First-principles data

[r2SCAN meta-GGA] Sr3YScAs4 [P-43n, #218]: density = 4.37 g/cm³, energy above competing phases = 115 meV/atom, cohesive energy = 4.19 eV/atom
[r2SCAN meta-GGA] RbKLiAlH6 [R-3m, #166]: formation energy = -0.4 eV per atom
[r²SCAN+U] CoFeIn2AlO7 [P63mc]: largest atomic moment = 3.81 μB, magnetisation = 0.00 T, lead of parallel spins over the best other order = -119 meV per magnetic atom
[r2SCAN meta-GGA] Sr2FeAuS4 [Pmm2, #25]: volume = 26 Å³ per atom
[r2SCAN meta-GGA] ZrFeSb [F-43m, #216], no spin: volume = 19 Å³ per atom
[r²SCAN+U+rVV10] Pb9Ti5O28 [Cmmm, #65]: magnetic moment = 0.0 μB per atom
[r2SCAN meta-GGA] ReRuIr2 [Cmcm, #63]: magnetic moment = 0.0 μB per atom
[r2SCAN meta-GGA] Ta2Zn4N [P3m1, #156]: volume = 14 Å³ per atom
[r2SCAN meta-GGA] Ca2Al5F19 [C2/m, #12]: volume = 12 Å³ per atom
[r2SCAN meta-GGA] Sc5Co2Pd4Sn2Sb3 [I-4m2]: theoretical band gap = 0.0 eV
[r²SCAN+rVV10] Ca2CuSb [Fm-3m]: density = 4.41 g/cm³, cohesive energy = 3.45 eV/atom, states at Fermi level = 0.025 per eV per atom
[PET-MAD, harmonic, on a structure that the potential relaxed and DFT didn't] SrY2NiO5 [P4/mbm, #127]: lowest optical phonon at Γ (negative if imaginary) by a learned potential = 88 cm⁻¹, highest phonon at Γ without the LO shift by a learned potential = 662 cm⁻¹, lowest phonon among the waves that double the cell (negative if imaginary) by a learned potential = 74 cm⁻¹, most imaginary phonon (negative, or 0 if there is none) by a learned potential = 0 cm⁻¹, top of the phonon spectrum by a learned potential = 707 cm⁻¹, mean phonon frequency by a learned potential = 299 cm⁻¹
[r2SCAN meta-GGA] WMoMn2 [Fm-3m, #225]: volume = 14 Å³ per atom
[r²SCAN+U] La2Cu2O5 [Pmmn, #59]: theoretical least direct gap = 1.60 eV
[r2SCAN meta-GGA] SrCoSb2S5 [P21/c, #14]: formation energy = -0.8 eV per atom
[r²SCAN+rVV10] Bi2Cu2Se5 [P63/mmc, #194]: magnetic moment = 0.0 μB per atom